First-principles data

Calculations on In migration by the vacancy mechanism in Ti2AlC (space group P63/mmc) (on Al's site, paired with a vacancy of Al) with RPBE on r2SCAN geometries (remark: the same calculation in r2SCAN missed its lab check) yield an activation energy of diffusion at a fixed vacancy concentration of 0.70 eV. With RPBE on r2SCAN geometries, we obtain for vacancy-mediated Ga diffusion in zirconium(III) nitride (space group Fm-3m, no. 225) (substituting for N, as a complex with a vacant N site) (remark: the same calculation in r2SCAN missed its lab check) an activation energy of diffusion at a fixed vacancy concentration of 2.81 eV. With PBEsol on r2SCAN geometries, we obtain for vacancy-mediated Ti diffusion in columbium carbide (space group Fm-3m, no. 225) (substituting for Nb, as a complex with a vacant Nb site) (remark: the same calculation in r2SCAN missed its lab check; the ideal crystal is unstable in this method) an activation energy of diffusion at a fixed vacancy concentration of 5.32 eV. With RPBE on r2SCAN geometries, we obtain for vacancy-mediated Ru diffusion in hafnium(IV) carbide (space group Fm-3m, no. 225) (substituting for C, as a complex with a vacant C site) (remark: the same calculation in r2SCAN missed its lab check) an activation energy of diffusion at a fixed vacancy concentration of 1.96 eV. With DFT (r2SCAN), we obtain for vacancy-mediated In diffusion in molybdenum monophosphide (space group P-6m2, no. 187) (substituting for P, as a complex with a vacant P site) (remark: this method missed its lab check) an activation energy of diffusion at a fixed vacancy concentration of 1.86 eV. With RPBE on r2SCAN geometries, we obtain for vacancy-mediated Sn diffusion in titanium disilicide (space group Cmcm, no. 63) (replacing silicon, paired with a silicon vacancy, with a < c < b) (remark: the same calculation in r2SCAN missed its lab check) an activation energy of diffusion at a fixed vacancy concentration of 0.48 eV. Calculations on Zr migration by the vacancy mechanism in MoN (space group Pnma) (on Mo's site, paired with a vacancy of Mo, axes b < c < a) with PBEsol on r2SCAN geometries (remark: the same calculation in r2SCAN missed its lab check; the perfect host can distort, which makes this less sure; a structure wasn't relaxed in its final electronic state) yield an activation energy of diffusion at a fixed vacancy concentration of 3.02 eV. Calculations on vacancy-mediated Sc diffusion in nickel disilicide (space group Fm-3m, no. 225) (Sc substituting for Ni together with an Ni vacancy as the initial state, whose lowest-energy solute-vacancy complex places Sc on an Si site) with PBEsol on r2SCAN geometries (remark: the same calculation in r2SCAN missed its lab check; an upper bound) yield an activation energy of diffusion at a fixed vacancy concentration of 1.35 eV. With optB86b-vdW on r2SCAN geometries, we obtain for Be migration by the vacancy mechanism in Al3Sc (space group Pm-3m) (on Al's site, paired with a vacancy of Al) (remark: the same calculation in r2SCAN missed its lab check) an activation energy of diffusion at a fixed vacancy concentration of 1.05 eV. Calculations on V migration by the vacancy mechanism in Ni2Si (space group Pnma) (on Ni's site, paired with a vacancy of Ni, axes b < a < c) with RPBE on r2SCAN geometries (remark: the same calculation in r2SCAN missed its lab check) yield an activation energy of diffusion at a fixed vacancy concentration of 1.40 eV. Calculations on vacancy-mediated Nb diffusion in moly disilicide (space group I4/mmm, no. 139) (substituting for Mo, as a complex with a vacant Mo site) with RPBE on r2SCAN geometries (remark: the same calculation in r2SCAN missed its lab check; may not be converged with the cell's size; a structure wasn't relaxed in its final electronic state; an upper bound) yield an activation energy of diffusion at a fixed vacancy concentration of 5.83 eV. With PBEsol on r2SCAN geometries, we obtain for vacancy-mediated Rh diffusion in molybdenum monocarbide (space group P-6m2, no. 187) (substituting for C, as a complex with a vacant C site) (remark: the same calculation in r2SCAN missed its lab check; an upper bound) an activation energy of diffusion at a fixed vacancy concentration of 1.79 eV. With RPBE on r2SCAN geometries, we obtain for vacancy-mediated Sn diffusion in titanium diboride (space group P6/mmm, no. 191) (substituting for Ti, as a complex with a vacant Ti site) (remark: the same calculation in r2SCAN missed its lab check; may not be converged with the cell's size; an upper bound) an activation energy of diffusion at a fixed vacancy concentration of 4.92 eV. With RPBE on r2SCAN geometries, we obtain for vacancy-mediated vanadium diffusion in titanium carbosilicide (space group P63/mmc, no. 194) (substituting for Si, as a complex with a vacant Si site) (remark: the same calculation in r2SCAN missed its lab check) an activation energy of diffusion at a fixed vacancy concentration of 0.97 eV. Calculations on Sc migration by the vacancy mechanism in IrAl (space group Pm-3m) (on Ir's site, paired with a vacancy of Ir) with PBEsol on r2SCAN geometries (remark: the same calculation in r2SCAN missed its lab check; may not be converged with the cell's size; an upper bound) yield an activation energy of diffusion at a fixed vacancy concentration of 4.57 eV. Calculations on vacancy-mediated vanadium diffusion in Al3Ni2 (space group P-3m1, no. 164) (substituting for Ni, as a complex with a vacant Ni site) with PBEsol on r2SCAN geometries (remark: the same calculation in r2SCAN missed its lab check; an upper bound) yield an activation energy of diffusion at a fixed vacancy concentration of 1.63 eV. With DFT (r2SCAN), we obtain for Ni migration by the vacancy mechanism in RuTi (space group Pm-3m) (on Ti's site, paired with a vacancy of Ti) (remark: this method missed its lab check; an upper bound) an activation energy of diffusion at a fixed vacancy concentration of 2.84 eV. With PBEsol on r2SCAN geometries, we obtain for vacancy-mediated Cd diffusion in niobium disilicide (space group P6222, no. 180) (substituting for Si, as a complex with a vacant Si site) (remark: the same calculation in r2SCAN missed its lab check) an activation energy of diffusion at a fixed vacancy concentration of 0.74 eV. Calculations on Mn migration by the vacancy mechanism in TiTaN2 (space group I41/amd) (an ordered alloy, on N's site, paired with a vacancy of N) with RPBE on r2SCAN geometries (remark: the same calculation in r2SCAN missed its lab check; a lower path may be missing) yield an activation energy of diffusion at a fixed vacancy concentration of 1.47 eV. Calculations on vacancy-mediated Sn diffusion in hafnium(III) nitride (space group Fm-3m, no. 225) (substituting for Hf, as a complex with a vacant Hf site) with PBEsol on r2SCAN geometries (remark: the same calculation in r2SCAN missed its lab check) yield an activation energy of diffusion at a fixed vacancy concentration of 4.01 eV. Calculations on vacancy-mediated Re diffusion in niobium diboride (space group P6/mmm, no. 191) (substituting for Nb, as a complex with a vacant Nb site) with RPBE on r2SCAN geometries (remark: the same calculation in r2SCAN missed its lab check) yield an activation energy of diffusion at a fixed vacancy concentration of 4.77 eV. Calculations on vacancy-mediated vanadium diffusion in dititanium nitride (space group P42/mnm, no. 136) (substituting for Ti, as a complex with a vacant Ti site) with optB86b-vdW on r2SCAN geometries (remark: the same calculation in r2SCAN missed its lab check) yield an activation energy of diffusion at a fixed vacancy concentration of 2.64 eV.